Simulation summary

Be2 La1 Pd3 (space group P6/mmm) | DFT-r2SCAN | formation enthalpy: -0.69 eV per atom
As4 Hf8 Pd1 Te8 (space group R-3m) | DFT-r2SCAN | formation enthalpy: -0.99 eV per atom
Ba1 Sc2 Se4 (space group Pnma) | DFT-r2SCAN | formation enthalpy: -2.13 eV per atom
L12 Mg3In (space group Pm-3m) | DFT-r2SCAN | formation enthalpy: -0.11 eV per atom
C4 W1 Zr3 (space group Cmmm) | DFT-r2SCAN | formation enthalpy: -0.74 eV per atom
As1 Cu1 Se1 (space group Pbcn) | DFT-r2SCAN | formation enthalpy: -0.17 eV per atom
C10 Mo13 (space group Imm2), non-spin-polarized | DFT-r2SCAN | formation enthalpy: -0.03 eV per atom
B1 Ga1 H4 (space group F-43m) | r2SCAN+rVV10 | formation enthalpy: 0.10 eV per atom
Be2CO4 (space group R-3) | DFT-r2SCAN | formation enthalpy: -2.17 eV per atom
Al1 Bi2 O12 Sr4 Y1 (space group P-1) | r2SCAN+rVV10 | formation enthalpy: -2.62 eV per atom
Ba2 In1 O6 V1 (space group Fm-3m) | DFT-r2SCAN | formation enthalpy: -2.70 eV per atom
Hf1 N2 Sc1 (space group R-3m) | DFT-PBEsol | formation enthalpy: -2.06 eV per atom